Computed values

DFT (PBE) gives ScAlIn2O6 [R3] (-3% uniaxial strain along [0001]) (remark: doubtful) a directional harmonic mean hole mass ⟨1/m_h*⟩⁻¹ of 3.270 mₑ.
PET-OMat-S (machine-learned potential) predicts that LaTaO₄ [P2/c] (shear strain of +4.5% between the [001] and [010] directions) has a strain energy of 5.631 meV per atom and a σ_shear of 2.861 GPa.
PBE+D3(BJ) gives W₂Mo₂Se₅Te₃ [P3m1] (shear strain of +1.2% between the [11-20] and [1-100] directions) an average nearest-neighbour interatomic distance of 2.579 Å, a shortest center-to-vertex distance in the Se coordination polyhedron of 2.530 Å and a longest Se–neighbour distance in the first coordination sphere of 2.556 Å.
HSE06@PBE gives Rb₂CaHfSe₄ [C2/m] (uniaxial strain ∥ [100]: +3.6%) a computed E_g (direct) of 1.916 eV.
DFT (PBEsol) predicts that LuYO₃ [P3m1] has a cell length a of 3.583 Å, a cell length c of 5.716 Å, a D_calc of 8.148 g cm⁻³, an average nearest-neighbour interatomic distance of 2.223 Å and a shortest center-to-vertex distance in the Lu coordination polyhedron of 2.133 Å.
DFT (PBEsol) predicts that Ba₃LaAs₂ [Immm] has a ΔH_f of -0.88 eV atom⁻¹.
DFT (LDA) gives MnCoNi₂ [Pmmm] ((001) plane strained biaxially by -0.8%) (remark: not the ground state; doubtful) a strain energy of 2.136 meV per atom and an average in-plane normal stress (+ tensile, − compressive) of -4.074 GPa.
DFT (PBE) gives Rb5LiS6 [Amm2] an electron effective mass of 0.77 mₑ.
PET-MAD-S 1.6 (machine-learned potential) gives CsTlF₃ [Fm-3m] ((001) plane strained biaxially by -1%) a strain energy of 1.181 meV per atom and an average in-plane normal stress (+ tensile, − compressive) of -0.866 GPa.
rev-vdW-DF2 predicts that Ga₂CS [R3m] (remark: doubtful: it includes the strain energy of another functional's geometry) has a ΔH_f of -0.11 eV atom⁻¹.
DFT (PBEsol) gives Cu₆TaNbTe₈ [P-42m] ((110) plane strained biaxially by -0.8%) a computed energy band gap of 0.89 eV.
HSEsol gives SiSn [P3m1] a computed energy band gap of 0.91 eV.
PBE+D3(BJ) predicts that In₃P₂Sb [P3m1] (remark: doubtful: the k-mesh, or the interpolation on it, may be too coarse) has a polycrystalline shear modulus in the Voigt-Reuss-Hill approximation of 19.99 GPa, a VRH-averaged elastic modulus E of 53.50 GPa, an elastic constant C11 of 82.51 GPa, an elastic constant C12 of 49.17 GPa, a Poisson's ratio ν_H in the Hill approximation of 0.338 and an empirically predicted hardness H_V of 3.018 GPa.
DFT (PBEsol) predicts that ScGaZnO4 [R3m] has a volume per atom of 11.3 Å3/atom.
DFT (PBE) predicts that HfSiC₂ [P-4m2] has a volume per atom of 13.1 Å3/atom.
PET-OMat-S (machine-learned potential) gives GdRu₄Ga₈ [I4/mmm] a ΔH_f of -0.34 eV atom⁻¹.
DFT (PBEsol) predicts that La₂Sc₂Si₃ [P-6m2] (at the lattice parameters of La₂Y₂Si₃) has an average nearest-neighbour interatomic distance of 2.747 Å and a d_avg (Sc site to first-shell neighbours) of 2.892 Å.
MACE-MPA-0 (machine-learned potential) predicts that BaSr2Hf3O9 [P4/mmm] has a ΔH_f of -3.52 eV atom⁻¹.
DFT (LDA) gives LiAgAu₂Br₈ [P-1] (remark: doubtful: the gap is so narrow that the bands may be inverted) an electron effective mass of 0.95 mₑ.
SevenNet-0 (machine-learned potential) gives Ag3Au3Sn2 [Pm] (remark: without LO-TO splitting) a highest optical phonon frequency at Γ of 132 cm⁻¹.
DFT (r2SCAN) predicts that B1 LiCl (under 4.5 GPa) has a cell length a of 4.924 Å, a D_calc of 2.358 g cm⁻³, an average nearest-neighbour interatomic distance of 2.462 Å, a shortest center-to-vertex distance in the Li coordination polyhedron of 2.462 Å, a longest Li–neighbour distance in the first coordination sphere of 2.462 Å and a ΔV/V of -9.526 %. When LiCl (rock-salt (B1), Fm-3m) at ambient pressure is measured, a = 5.13 Å (298 K). When LiCl (rock-salt, Fm-3m) at ambient pressure is measured, the density is 2.07 g/cm³.
rev-vdW-DF2 predicts that SnGeO₂ [Imma] has a ΔH_f of -1.34 eV atom⁻¹.
DFT (r2SCAN) gives AlCu [R-3m] (remark: doubtful: it includes the strain energy of another functional's geometry) a total energy with respect to the P-1 structure of 114.7 meV per atom.
PET-OMat-S (machine-learned potential) gives PtPdNi₂ [I-4m2] a B_0 of 194 GPa.